Relaxed structures from a DFT study of Pd on Si's site at the 90° Shockley partial in Si (Fd-3m)

They can include metastable forms and reference structures, such as a clean host or a free molecule. Learned potentials proposed many of the starting structures, and made any amorphous part.

The defect in the dipole's cell (PdSi575), relaxed in r2SCAN:
576
Lattice="18.8602 -18.9094 0.0129 21.0645 18.9094 -0.0214 0 0 15.3992" pbc="T T T"
Si 19.64 -16.15 0.017
Si 21.828 -15.349 0.021
Si 15.071 -12.998 0.012
Si 21.737 -12.992 0.018
Si 17.292 -12.203 0.017
Si 23.922 -12.164 0.02
Si 10.549 -9.868 0.013
Si 17.262 -9.838 0.015
Si 23.897 -9.824 0.02
Si 19.488 -9.053 0.017
Si 26.105 -9.045 0.005
Si 19.516 -6.693 0.019
Si 26.125 -6.708 0.026
Si 8.259 -5.884 0.009
Si 15.072 -5.895 0.008
Si 21.743 -5.905 0.021
Si 15.172 -3.528 0.005
Si 21.855 -3.547 0.012
Si 3.676 -2.757 0.016
Si 17.448 -2.757 0.004
Si 24.091 -2.761 0.01
Si 17.742 -0.407 0.014
Si 1.079 0.396 0.025
Si 20.261 2.746 0.004
Si 34.014 2.7 0.005
Si 7.339 2.791 0.005
Si 13.744 2.897 0.02
Si 29.332 3.416 0.029
Si 22.512 3.54 -0.001
Si 36.223 3.546 -0.001
Si 15.954 3.605 0.009
Si 29.362 5.818 0.011
Si 16.016 5.94 0.013
Si 22.618 5.899 0
Si 31.608 6.638 -0.006
Si 11.647 6.736 -0.005
Si 18.226 6.71 0.003
Si 24.863 6.673 -0.004
Si 24.893 9.042 -0.003
Si 11.647 9.057 0.011
Si 18.247 9.056 0.005
Si 13.852 9.819 0.034
Si 20.455 9.849 -0.004
Si 27.128 9.826 0.009
Si 20.42 12.205 -0.007
Si 27.102 12.203 -0.002
Si 16.021 12.939 -0.008
Si 22.628 12.996 -0.01
Si 22.531 15.355 -0.014
Si 28.344 -5.964 0.091
Si 3.346 -0.398 0.079
Si 7.629 0.428 0.073
Si 13.834 12.15 0.073
Si 28.402 -3.624 0.156
Si 30.603 -2.869 0.161
Si 13.349 0.615 0.265
Si 31.131 -0.621 0.643
Si 11.135 0.617 1.258
Si 33.335 -0.61 1.651
Si 11.722 -3.423 1.807
Si 10.579 2.868 1.765
Si 16.323 -16.148 1.936
Si 18.523 -15.346 1.942
Si 18.422 -12.989 1.939
Si 25.023 -12.962 1.931
Si 13.897 -12.256 1.936
Si 20.629 -12.199 1.941
Si 13.893 -9.863 1.93
Si 20.597 -9.843 1.939
Si 27.188 -9.826 1.924
Si 16.133 -9.062 1.942
Si 9.431 -9.043 1.94
Si 22.805 -9.044 1.945
Si 16.166 -6.685 1.945
Si 22.832 -6.695 1.945
Si 9.436 -6.637 1.929
Si 18.413 -5.907 1.944
Si 25.047 -5.915 1.946
Si 11.688 -5.823 1.87
Si 25.135 -3.563 1.942
Si 4.83 -3.535 1.946
Si 18.519 -3.543 1.943
Si 33.754 -2.898 1.922
Si 20.77 -2.752 1.932
Si 14.061 -2.698 1.911
Si 21.047 -0.401 1.911
Si 27.611 -0.428 1.863
Si 23.319 0.386 1.857
Si 37.704 0.4 1.905
Si 23.623 2.735 1.911
Si 4.074 2.759 1.935
Si 16.967 2.755 1.939
Si 32.733 3.383 1.922
Si 19.194 3.546 1.932
Si 25.919 3.476 1.891
Si 6.226 3.606 1.909
Si 12.713 3.729 1.928
Si 32.721 5.799 1.915
Si 19.296 5.901 1.929
Si 25.99 5.858 1.905
Si 12.737 6.035 1.943
Si 28.251 6.623 1.949
Si 14.952 6.735 1.941
Si 21.521 6.696 1.924
Si 8.342 6.763 1.873
Si 28.267 9.025 1.931
Si 21.554 9.057 1.924
Si 17.154 9.847 1.931
Si 23.778 9.848 1.918
Si 17.119 12.19 1.93
Si 23.752 12.213 1.918
Si 19.309 12.988 1.921
Si 25.977 13.008 1.923
Si 19.197 15.338 1.899
Si 21.386 16.141 1.906
Si 21.077 18.501 1.92
Si 29.41 -9.116 1.952
Si 29.409 -6.803 1.986
Si 31.597 -6.019 2.033
Si 27.342 -2.778 2.006
Si 7.055 -2.706 1.956
Si 14.53 -0.369 2.013
Si 4.477 0.413 2
Si 16.749 0.401 1.962
Si 30.385 2.642 2.018
Si 14.957 9.062 1.954
Si 31.588 -3.695 2.089
Si 6.791 -0.339 2.108
Si 29.81 0.336 2.303
Si 11.235 -0.34 3.466
Si 34.251 0.336 3.666
Si 26.509 0.382 3.748
Si 9.468 3.683 3.702
Si 12.778 -9.031 3.847
Si 12.794 -6.63 3.826
Si 10.66 -2.647 3.756
Si 24.294 -0.404 3.818
Si 36.564 -0.418 3.777
Si 1.099 0.403 3.842
Si 33.987 2.702 3.82
Si 13.684 2.788 3.838
Si 22.525 3.54 3.837
Si 36.21 3.531 3.831
Si 22.629 5.904 3.842
Si 9.451 6.007 3.776
Si 31.609 6.634 3.849
Si 24.874 6.687 3.825
Si 24.909 9.062 3.834
Si 27.15 9.858 3.848
Si 20.412 12.194 3.847
Si 27.146 12.252 3.843
Si 22.619 12.984 3.844
Si 22.509 15.34 3.835
Si 18.113 16.146 3.831
Si 19.646 -16.147 3.867
Si 21.832 -15.343 3.872
Si 15.065 -13.011 3.856
Si 21.734 -12.992 3.866
Si 17.288 -12.214 3.862
Si 23.926 -12.195 3.865
Si 10.549 -9.871 3.86
Si 23.89 -9.852 3.865
Si 17.263 -9.848 3.862
Si 19.488 -9.06 3.864
Si 26.09 -9.072 3.854
Si 19.521 -6.7 3.864
Si 26.093 -6.745 3.868
Si 28.308 -6.047 3.89
Si 15.056 -5.868 3.868
Si 21.745 -5.905 3.867
Si 8.322 -5.803 3.862
Si 28.341 -3.741 3.853
Si 34.827 -3.613 3.871
Si 15.131 -3.491 3.873
Si 21.844 -3.55 3.856
Si 8.309 -3.388 3.854
Si 3.647 -2.768 3.861
Si 24.066 -2.758 3.857
Si 17.426 -2.742 3.871
Si 3.331 -0.407 3.869
Si 17.725 -0.392 3.923
Si 13.431 0.429 3.907
Si 19.996 0.396 3.87
Si 20.273 2.748 3.852
Si 26.984 2.707 3.86
Si 7.295 2.892 3.861
Si 15.903 3.553 3.861
Si 29.357 5.821 3.906
Si 15.993 5.904 3.866
Si 18.209 6.688 3.855
Si 11.645 6.767 3.867
Si 18.236 9.039 3.854
Si 11.644 9.083 3.883
Si 13.86 9.812 3.886
Si 20.445 9.837 3.851
Si 13.846 12.133 3.919
Si 16.022 12.954 3.865
Si 30.47 -2.872 4.013
Si 29.323 3.422 3.964
Si 7.703 0.602 4.126
Si 29.91 -0.619 4.508
Si 9.908 0.609 5.128
Si 27.693 -0.6 5.487
Si 10.445 2.853 5.635
Si 11.712 -3.433 5.741
Si 27.292 -2.881 5.701
Si 33.415 -0.43 5.701
Si 37.694 0.394 5.698
Si 8.357 6.75 5.725
Si 21.1 18.509 5.739
Si 16.3 -16.155 5.782
Si 18.507 -15.356 5.791
Si 18.414 -12.997 5.791
Si 25.024 -12.943 5.803
Si 13.942 -12.205 5.781
Si 20.623 -12.207 5.792
Si 20.589 -9.851 5.792
Si 13.917 -9.829 5.77
Si 27.196 -9.826 5.775
Si 22.797 -9.058 5.789
Si 29.401 -9.063 5.813
Si 9.43 -9.046 5.786
Si 16.153 -9.046 5.784
Si 16.185 -6.678 5.783
Si 22.82 -6.711 5.792
Si 29.399 -6.742 5.839
Si 9.434 -6.645 5.784
Si 31.604 -6.003 5.848
Si 18.431 -5.903 5.789
Si 25.029 -5.941 5.79
Si 11.682 -5.83 5.764
Si 4.813 -3.552 5.778
Si 25.092 -3.606 5.781
Si 18.539 -3.545 5.786
Si 33.715 -2.792 5.77
Si 7.024 -2.709 5.77
Si 14.021 -2.694 5.822
Si 20.791 -2.749 5.788
Si 21.066 -0.399 5.788
Si 4.316 0.408 5.821
Si 16.592 0.407 5.848
Si 23.303 0.406 5.766
Si 16.957 2.749 5.788
Si 4.079 2.773 5.784
Si 23.6 2.757 5.774
Si 19.192 3.538 5.777
Si 32.86 3.508 5.777
Si 6.236 3.631 5.805
Si 12.656 3.592 5.767
Si 25.866 3.554 5.754
Si 12.699 5.94 5.785
Si 19.297 5.897 5.778
Si 25.968 5.911 5.762
Si 32.786 5.882 5.769
Si 14.916 6.694 5.792
Si 21.525 6.686 5.771
Si 28.229 6.666 5.801
Si 14.936 9.032 5.808
Si 21.556 9.047 5.772
Si 28.259 9.051 5.782
Si 17.143 9.816 5.781
Si 23.782 9.83 5.768
Si 17.119 12.158 5.778
Si 23.75 12.196 5.766
Si 19.304 12.987 5.772
Si 25.971 12.992 5.767
Si 19.209 15.344 5.765
Si 21.398 16.146 5.765
Si 31.596 -3.68 5.876
Si 6.526 -0.373 5.885
Si 30.636 2.681 5.873
Si 14.268 -0.332 5.951
Si 31.23 0.373 6.153
Si 9.814 -0.372 7.313
Si 26.763 0.389 7.475
Si 28.402 -3.568 7.604
Si 10.408 -2.681 7.598
Si 24.461 -0.402 7.628
Si 34.515 0.371 7.592
Si 27.021 2.732 7.63
Si 9.465 3.681 7.594
Si 19.641 -16.148 7.717
Si 21.829 -15.345 7.72
Si 15.074 -12.994 7.712
Si 21.741 -12.987 7.717
Si 17.295 -12.199 7.717
Si 23.925 -12.156 7.719
Si 10.551 -9.862 7.713
Si 17.267 -9.833 7.715
Si 23.904 -9.814 7.717
Si 12.787 -9.05 7.697
Si 19.494 -9.048 7.717
Si 26.11 -9.029 7.698
Si 12.817 -6.665 7.676
Si 19.53 -6.687 7.72
Si 26.136 -6.689 7.714
Si 8.259 -5.884 7.709
Si 15.073 -5.894 7.709
Si 21.76 -5.896 7.721
Si 34.792 -3.631 7.685
Si 8.184 -3.51 7.698
Si 15.174 -3.528 7.709
Si 21.876 -3.538 7.715
Si 3.676 -2.757 7.719
Si 17.45 -2.756 7.711
Si 24.12 -2.748 7.718
Si 17.743 -0.406 7.716
Si 36.723 -0.41 7.657
Si 1.08 0.398 7.726
Si 19.983 0.397 7.696
Si 20.263 2.746 7.706
Si 34.017 2.707 7.705
Si 7.34 2.794 7.706
Si 13.745 2.896 7.724
Si 29.337 3.437 7.731
Si 22.514 3.541 7.703
Si 36.226 3.55 7.699
Si 15.955 3.605 7.71
Si 29.365 5.833 7.713
Si 16.017 5.941 7.715
Si 22.619 5.9 7.702
Si 9.441 6.005 7.653
Si 31.612 6.647 7.693
Si 18.228 6.71 7.705
Si 24.864 6.674 7.703
Si 11.638 6.767 7.706
Si 24.894 9.042 7.701
Si 11.629 9.099 7.729
Si 18.248 9.056 7.707
Si 13.847 9.826 7.732
Si 20.456 9.848 7.698
Si 27.128 9.827 7.71
Si 20.421 12.204 7.696
Si 27.103 12.203 7.699
Si 16.015 12.943 7.693
Si 22.63 12.994 7.693
Si 22.532 15.353 7.691
Si 18.092 16.134 7.688
Si 28.341 -5.906 7.752
Si 30.61 -2.852 7.823
Si 3.346 -0.397 7.78
Si 7.629 0.43 7.773
Si 13.823 12.156 7.763
Si 13.35 0.614 7.967
Si 31.135 -0.607 8.335
Si 11.135 0.618 8.958
Si 33.331 -0.603 9.349
Si 11.721 -3.424 9.507
Si 27.448 -2.682 9.459
Si 27.605 -0.352 9.497
Si 10.579 2.87 9.465
Si 16.325 -16.144 9.637
Si 18.526 -15.341 9.642
Si 18.427 -12.984 9.639
Si 25.028 -12.95 9.63
Si 13.898 -12.253 9.635
Si 20.635 -12.191 9.64
Si 13.895 -9.861 9.629
Si 20.607 -9.834 9.639
Si 27.189 -9.802 9.623
Si 16.135 -9.06 9.641
Si 9.431 -9.042 9.64
Si 22.817 -9.029 9.643
Si 16.171 -6.684 9.644
Si 22.86 -6.677 9.645
Si 9.436 -6.637 9.629
Si 18.419 -5.906 9.643
Si 25.08 -5.885 9.643
Si 11.688 -5.823 9.57
Si 4.831 -3.535 9.647
Si 18.533 -3.543 9.646
Si 25.233 -3.536 9.638
Si 33.715 -2.895 9.627
Si 20.79 -2.754 9.637
Si 14.06 -2.7 9.611
Si 21.055 -0.402 9.612
Si 23.328 0.384 9.559
Si 37.707 0.404 9.608
Si 23.626 2.734 9.615
Si 4.078 2.765 9.635
Si 16.969 2.755 9.639
Si 32.735 3.388 9.621
Si 19.196 3.545 9.633
Si 25.923 3.475 9.608
Si 6.229 3.615 9.609
Si 12.711 3.734 9.627
Si 32.723 5.803 9.615
Si 19.299 5.9 9.63
Si 25.992 5.856 9.618
Si 12.733 6.043 9.641
Si 14.95 6.741 9.64
Si 21.523 6.695 9.626
Si 8.345 6.781 9.573
Si 28.267 9.027 9.633
Si 21.556 9.056 9.625
Si 17.152 9.848 9.631
Si 23.781 9.845 9.623
Si 17.113 12.191 9.63
Si 23.755 12.21 9.621
Si 19.306 12.989 9.621
Si 25.978 13.008 9.624
Si 19.202 15.339 9.612
Si 21.389 16.143 9.613
Si 21.079 18.504 9.623
Si 29.385 -9.024 9.668
Si 29.36 -6.674 9.724
Si 31.586 -6.014 9.723
Si 7.056 -2.705 9.656
Si 14.531 -0.372 9.713
Si 4.479 0.416 9.7
Si 16.75 0.401 9.663
Si 30.389 2.646 9.718
Si 28.251 6.626 9.653
Si 14.952 9.068 9.652
Si 31.53 -3.698 9.775
Si 6.791 -0.338 9.808
Si 29.8 0.345 9.987
Si 11.235 -0.34 11.165
Si 34.246 0.335 11.366
Si 9.469 3.688 11.4
Si 12.777 -9.032 11.546
Si 12.794 -6.632 11.525
Pd 28.094 -3.594 11.495
Si 10.659 -2.648 11.455
Si 24.305 -0.417 11.519
Si 36.559 -0.416 11.476
Si 26.53 0.321 11.455
Si 1.102 0.408 11.542
Si 33.986 2.702 11.52
Si 13.685 2.786 11.532
Si 22.528 3.536 11.54
Si 36.21 3.531 11.531
Si 22.631 5.901 11.544
Si 9.45 6.013 11.473
Si 31.608 6.63 11.549
Si 24.878 6.678 11.537
Si 24.911 9.056 11.541
Si 20.445 9.838 11.55
Si 20.411 12.194 11.546
Si 27.146 12.251 11.544
Si 22.618 12.985 11.543
Si 22.514 15.342 11.537
Si 18.089 16.145 11.532
Si 19.651 -16.141 11.567
Si 21.837 -15.335 11.571
Si 15.065 -13.011 11.555
Si 21.742 -12.981 11.565
Si 17.289 -12.213 11.561
Si 23.936 -12.177 11.564
Si 10.548 -9.873 11.56
Si 17.265 -9.847 11.561
Si 23.906 -9.828 11.566
Si 19.492 -9.059 11.562
Si 26.112 -9.037 11.557
Si 19.529 -6.698 11.561
Si 26.121 -6.692 11.584
Si 15.056 -5.869 11.566
Si 21.756 -5.904 11.564
Si 8.322 -5.804 11.563
Si 21.888 -3.551 11.554
Si 34.793 -3.613 11.571
Si 15.132 -3.492 11.572
Si 8.31 -3.388 11.554
Si 3.651 -2.766 11.562
Si 24.129 -2.771 11.553
Si 17.429 -2.743 11.568
Si 3.333 -0.405 11.568
Si 17.728 -0.394 11.622
Si 13.431 0.427 11.604
Si 20.001 0.394 11.57
Si 20.276 2.746 11.553
Si 26.995 2.663 11.57
Si 7.295 2.896 11.56
Si 15.903 3.554 11.559
Si 29.356 5.815 11.607
Si 15.993 5.906 11.562
Si 18.209 6.688 11.553
Si 11.639 6.785 11.558
Si 18.237 9.038 11.551
Si 11.633 9.108 11.571
Si 13.854 9.82 11.585
Si 27.151 9.858 11.551
Si 13.832 12.142 11.617
Si 16.011 12.954 11.563
Si 28.32 -5.894 11.706
Si 30.326 -2.945 11.673
Si 29.323 3.414 11.666
Si 7.704 0.605 11.824
Si 29.889 -0.67 12.175
Si 9.908 0.609 12.826
Si 27.696 -0.751 13.173
Si 10.445 2.854 13.332
Si 11.711 -3.434 13.44
Si 33.401 -0.439 13.396
Si 37.691 0.394 13.397
Si 8.356 6.75 13.423
Si 21.098 18.511 13.437
Si 16.298 -16.156 13.481
Si 18.507 -15.358 13.49
Si 18.412 -12.999 13.49
Si 25.023 -12.942 13.502
Si 13.937 -12.212 13.481
Si 20.621 -12.21 13.492
Si 20.585 -9.857 13.491
Si 13.914 -9.834 13.469
Si 27.194 -9.826 13.476
Si 22.792 -9.067 13.491
Si 29.4 -9.074 13.516
Si 9.429 -9.049 13.486
Si 16.15 -9.049 13.483
Si 16.183 -6.681 13.48
Si 22.804 -6.726 13.498
Si 9.434 -6.647 13.484
Si 25.009 -5.965 13.505
Si 18.429 -5.906 13.484
Si 11.681 -5.832 13.463
Si 4.816 -3.552 13.477
Si 25.107 -3.641 13.5
Si 18.544 -3.547 13.479
Si 20.799 -2.755 13.475
Si 33.642 -2.805 13.453
Si 7.026 -2.708 13.47
Si 14.02 -2.695 13.519
Si 21.07 -0.404 13.488
Si 4.317 0.409 13.52
Si 16.592 0.407 13.546
Si 23.31 0.395 13.465
Si 16.956 2.749 13.486
Si 23.604 2.745 13.474
Si 4.079 2.774 13.483
Si 19.191 3.538 13.475
Si 25.879 3.512 13.465
Si 32.852 3.493 13.477
Si 6.236 3.632 13.503
Si 12.658 3.589 13.457
Si 12.701 5.935 13.468
Si 19.296 5.897 13.476
Si 25.976 5.882 13.47
Si 32.779 5.871 13.47
Si 14.916 6.696 13.488
Si 21.524 6.686 13.47
Si 28.229 6.659 13.502
Si 14.936 9.035 13.504
Si 21.555 9.047 13.471
Si 28.258 9.046 13.482
Si 17.143 9.816 13.477
Si 23.781 9.832 13.467
Si 17.117 12.158 13.472
Si 23.75 12.198 13.464
Si 19.302 12.987 13.468
Si 25.971 12.993 13.467
Si 19.204 15.345 13.457
Si 21.394 16.148 13.46
Si 29.402 -6.751 13.566
Si 31.604 -6.015 13.566
Si 31.495 -3.698 13.557
Si 27.353 -3.056 13.611
Si 6.526 -0.373 13.583
Si 14.268 -0.333 13.649
Si 30.627 2.655 13.568
Si 31.208 0.332 13.837
Si 9.814 -0.372 15.011
Si 26.78 0.278 15.195
Si 10.408 -2.681 15.297
Si 24.453 -0.423 15.334
Si 34.506 0.364 15.286
Si 27.031 2.658 15.34
Si 9.464 3.676 15.292
Si 9.442 5.999 15.35
Si 12.785 -9.054 15.396
Si 12.815 -6.667 15.375
Si 34.773 -3.637 15.359
Si 8.184 -3.51 15.397
Si 36.717 -0.413 15.352
Si 19.981 0.396 15.391
Si 18.077 16.131 15.371
